We ran DFT-r2SCAN on Be3Ni2Co in No. 123 and found that its density is 6.55 g/cm³, its energy above competing phases is 10 meV/atom, its cohesive energy is 4.63 eV/atom and its states at Fermi level is 0.28 per eV per atom.
We ran r2SCAN+rVV10 on K3OI(100)/Sr4As2O(001) and found that its work of separation is 0.971 J/m², its shortest distance across is 2.31 Å and its interface dipole is -1.95 eV.
We ran r2SCAN+rVV10 with HSE06 band edges on Hf2S(0001) deposited on hexagonal BN(0001) (remark: this method failed a lab check: a barrier's change between two metals on one substrate) and found that its electron barrier is 2.05 eV and its hole barrier is 3.47 eV.
When Rh(111) in contact with ZrSiO4(101) (zircon type) is calculated with r2SCAN+rVV10, the spacing is 2.22 Å.
We ran DFT-r2SCAN on the Gd3Si5/In2AsP(110) contact and found that its interface energy is -0.189 J/m².
We ran r2SCAN+rVV10 on NaCl(100)/AlGaAs2(112) [zincblende (110)], coincidence cell 3 and found that its work of separation is 0.328 J/m², its shortest distance across is 2.34 Å and its interface dipole is -1.74 eV.
We ran r2SCAN+rVV10 with HSE06 band edges on P42/mnm GeO2(100) on P42/ncm AuI(001) and found that its valence offset (film less substrate) is -3.88 eV and its conduction offset (film less substrate) is -2.23 eV.
We ran r2SCAN+rVV10 on SiS2(110)/Ge(100), coincidence cell 2 and found that its work of separation is 0.279 J/m², its shortest distance across is 2.78 Å and its interface dipole is -0.528 eV.
When La3Ir on amorphous HfO2 is calculated with DFT-r2SCAN (remark: a learned potential made the glass), the work function of the parted electrode is 2.66 eV.
When Ti5Te4(110)/KCl(100) is calculated with r2SCAN+rVV10, the shortest distance across is 2.63 Å and the interface dipole is 1.16 eV.
When CdBaAsF in No. 129 is calculated with HSE06 with spin-orbit coupling where it matters, at 300 K, the density-of-states mass of the holes in HSE06 is 1.04 mₑ.
When Li2ZrF6(10-10)/TiO2(100) [P42/mnm] is calculated with r2SCAN+rVV10, the work of separation is 0.309 J/m², the shortest distance across is 1.98 Å and the interface dipole is -0.101 eV.
When LiF(100) on top of CaCl2(010), coincidence cell 3 is calculated with r2SCAN+rVV10 with HSE06 band edges, the valence offset (film less substrate) is -2.79 eV and the conduction offset (film less substrate) is 2.01 eV.
We ran r2SCAN+rVV10 on Fm-3m Pt(110) on Aea2 Si2CN4(100), fit 2 (remark: this method failed a lab check: work of separation) and found that its work of separation is 1.72 J/m².
We ran r2SCAN+rVV10 with HSE06 band edges on TiSi2(001) [Fddd] deposited on Ag2BaGeS4(110) (remark: this method failed a lab check: a barrier's change between two metals on one substrate) and found that its electron barrier is 0.657 eV and its hole barrier is 0.969 eV.
We ran r2SCAN+rVV10 on MnIr(112)/LiBr(110) and found that its shortest distance across is 2.59 Å and its interface dipole is -0.0860 eV.
We ran DFT-r2SCAN on C14 Ni3Ti2Si and found that its volume is 12.4 Å³ per atom.
When P63/mmc MnAs(10-10) on Fm-3m CaS(100) is calculated with r2SCAN+rVV10 (remark: this method failed a lab check: work of separation), the work of separation is 0.390 J/m².
We ran DFT-r2SCAN on Ta6LiC6F2 in No. 115 and found that its volume is 11.3 Å³ per atom.
We ran r2SCAN+rVV10 with HSE06 band edges on SnO2(100) on top of CoF2(100) and found that its valence offset (film less substrate) is -1.08 eV and its conduction offset (film less substrate) is -3.20 eV.
When Ni4Be2Zn in I4mm is calculated with DFT-r2SCAN, the density is 7.76 g/cm³, the energy above competing phases is 17 meV/atom, the cohesive energy is 4.28 eV/atom and the states at Fermi level is 0.37 per eV per atom.
When Pm-3m KZnF3(100) on P4/nmm BaHfN2(001), fit 2 is calculated with r2SCAN+rVV10, the work of separation is 1.41 J/m², the shortest distance across is 1.88 Å and the interface dipole is 2.18 eV.
We ran r2SCAN+rVV10 with HSE06 band edges on Au(111) deposited on SrS(100) (remark: this method failed a lab check: a barrier's change between two metals on one substrate) and found that its electron barrier is 1.39 eV and its hole barrier is 2.02 eV.
We ran r2SCAN+rVV10 with HSE06 band edges on SiO2(001) [P41212] on top of ZnP2(001) and found that its valence offset (film less substrate) is -3.20 eV and its conduction offset (film less substrate) is 2.23 eV.
When PaSb in No. 221 is calculated with r2SCAN+rVV10, the net magnetic moment is 0.94 μB per atom.
When RbH(100) on top of Si(100) is calculated with r2SCAN+rVV10 with HSE06 band edges, the valence offset (film less substrate) is -0.567 eV and the conduction offset (film less substrate) is 2.22 eV.
When Fm-3m YH2(111) on Fm-3m SrO(100) is calculated with r2SCAN+rVV10, the shortest distance across is 2.24 Å and the interface dipole is 1.70 eV.
We ran r2SCAN+rVV10 with HSE06 band edges on Fm-3m LiF(100) on P-4m2 InGaAs2(001) [zincblende (100)], fit 3 and found that its valence offset (film less substrate) is -5.76 eV and its conduction offset (film less substrate) is 5.53 eV.
When Ni(001) in contact with N-terminated TaN(10−12) (tungsten carbide structure) is calculated with r2SCAN+rVV10, the work of separation is 2.91 J/m², the work of adhesion (at most twice the metal's surface energy) is 2.91 J/m², the contact angle is 90.0 degrees and the spacing is 1.46 Å.
When Cr2AlC(0001) deposited on BAs(110) is calculated with r2SCAN+rVV10 with HSE06 band edges (remark: this method failed a lab check: a barrier's change between two metals on one substrate), the electron barrier is 1.34 eV and the hole barrier is 0.410 eV.
When InP(111)B on top of SrIn2P2(0001), coincidence cell 2 is calculated with r2SCAN+rVV10 with HSE06 band edges, the valence offset (film less substrate) is -0.518 eV and the conduction offset (film less substrate) is -0.138 eV.
When P42/mnm IrO2(110) on Fm-3m YSb(100) is calculated with r2SCAN+rVV10, the work of separation is 2.42 J/m², the shortest distance across is 2.19 Å and the contact potential is 1.93 eV.